We ran r2SCAN+rVV10 on SiHCl3 adsorbed on H-passivated Si(100)-2×1 with each dimer atom bonded to one H (simulation cell cross-section 1.18 nm²) and found that its shortest Si–H distance between the molecule and the surface (Si in the molecule, H in the surface) is 2.95 Å.

We ran r2SCAN+rVV10 on bis(diethylamino)silane adsorbed on a full inhibitor layer of (dimethylamino)trimethylsilane (bound by SiMe3(NMe2) + H* → SiC3H9* + C2H7N; 0.7 per nm²) on methylated amorphous SiO2 (a model of SiOCH), with 2.8 Si-CH3 and 1.4 OH per nm² (1.45 nm² cell) (remark: one patch of a glass that a learned potential made; the slab may have a lower form) and found that its shortest Si–H distance between the molecule and the surface (Si in the molecule, H in the surface) is 2.97 Å, its Δz of the precursor's Si from the undisturbed layer's top heavy atom, positive above it is -0.5 Å and its net Bader charge of the adsorbed molecule is 0.01 e.